DFT results

r2SCAN gives a Ga atom (bonded to 4 O; 3.46 Å from the defect) at an O vacancy (charge 0; the missing O was bonded to 3 Ga; nearest metals Ga at 1.4 Å, Ga at 1.7 Å, Ga at 2.1 Å, Ga at 3.5 Å and Ga at 3.5 Å) in amorphous 1:3:2 indium-gallium-zinc oxide (remark: such values missed their lab check; a learned potential made the glass) a C_Q (e²qQ/h) of ⁷¹Ga of -14.9 MHz and a quadrupolar asymmetry parameter η$_Q$ of 0.41.
LAK on r2SCAN geometries gives a Ga atom (bonded to 5 O at 1.84 to 2.15 Å) (the lower in coupling of 2 such) in amorphous InGaZnO$_4$ cooled from the melt at 270 K/ps (pristine, quenched model 3) (remark: such values missed their lab check; a learned potential made the glass) a C_Q (e²qQ/h) of ⁷¹Ga of -16.5 MHz.
HSE06 on r2SCAN geometries gives a Ga atom (bonded to 4 O; 2.75 Å from the defect) at an O vacancy holding two H (charge +2; as one H on metal and a hydroxyl; the missing O was bonded to 3 Ga; nearest metals Ga at 1.8 Å, Ga at 1.8 Å, Ga at 2.6 Å, Ga at 3.1 Å and Ga at 3.5 Å) in amorphous Ga2O3 (remark: such values missed their lab check; a learned potential made the glass) a C_Q (e²qQ/h) of ⁷¹Ga of -34.1 MHz.